We ran r2SCAN+rVV10 on amorphous boron-carbon-hydrogen (60 at.% B, 7 at.% C and 33 at.% H, mass density 1.481 g cm⁻³) (remark: a learned potential made the glass; the alloy has partly unmixed) and found that its phonon heat capacity Cv(500 K) in the harmonic approximation is 2.07 J/(g K) and its phonon heat capacity Cv(600 K) in the harmonic approximation is 2.28 J/(g K). We ran r2SCAN+rVV10 on amorphous Ga0.5Ge0.3W0.2O1.95 (remark: a learned potential made the glass) and found that its phonon heat capacity Cv(100 K) in the harmonic approximation is 0.189 J/(g K), its phonon heat capacity Cv(150 K) in the harmonic approximation is 0.273 J/(g K), its phonon heat capacity Cv(200 K) in the harmonic approximation is 0.337 J/(g K), its phonon heat capacity Cv(250 K) in the harmonic approximation is 0.387 J/(g K), its phonon heat capacity Cv(300 K) in the harmonic approximation is 0.426 J/(g K) and its phonon heat capacity Cv(400 K) in the harmonic approximation is 0.479 J/(g K). We ran r2SCAN+rVV10 on amorphous silicon boron oxynitride (B/(Si+B) = 0.39, N/(N+O) = 0.23) (remark: a learned potential made the glass) and found that its phonon heat capacity Cv(500 K) in the harmonic approximation is 1.05 J/(g K) and its phonon heat capacity Cv(600 K) in the harmonic approximation is 1.13 J/(g K). We ran r2SCAN+rVV10 on amorphous Si0.47B0.25Zn0.16La0.12O1.66 (remark: a learned potential made the glass) and found that its phonon heat capacity Cv(500 K) in the harmonic approximation is 0.760 J/(g K) and its phonon heat capacity Cv(600 K) in the harmonic approximation is 0.806 J/(g K). We ran r2SCAN+rVV10 on amorphous Ge0.09As0.19S0.72 (remark: a learned potential made the glass) and found that its phonon heat capacity Cv(100 K) in the harmonic approximation is 0.301 J/(g K), its phonon heat capacity Cv(150 K) in the harmonic approximation is 0.390 J/(g K), its phonon heat capacity Cv(200 K) in the harmonic approximation is 0.447 J/(g K), its phonon heat capacity Cv(250 K) in the harmonic approximation is 0.482 J/(g K), its phonon heat capacity Cv(300 K) in the harmonic approximation is 0.505 J/(g K) and its phonon heat capacity Cv(400 K) in the harmonic approximation is 0.530 J/(g K). We ran r2SCAN meta-GGA on amorphous Fe0.75P0.15C0.1 (remark: a learned potential made the glass) and found that its phonon heat capacity Cv(500 K) in the harmonic approximation is 0.496 J/(g K) and its phonon heat capacity Cv(600 K) in the harmonic approximation is 0.504 J/(g K). When amorphous Si86Mg14 oxynitride with 25% N is calculated with r2SCAN+rVV10 (remark: a learned potential made the glass), the phonon heat capacity Cv(500 K) in the harmonic approximation is 0.979 J/(g K) and the phonon heat capacity Cv(600 K) in the harmonic approximation is 1.04 J/(g K). We ran r2SCAN meta-GGA on amorphous Co0.79Nb0.1P0.11 (remark: a learned potential made the glass) and found that its phonon heat capacity Cv(500 K) in the harmonic approximation is 0.407 J/(g K) and its phonon heat capacity Cv(600 K) in the harmonic approximation is 0.411 J/(g K).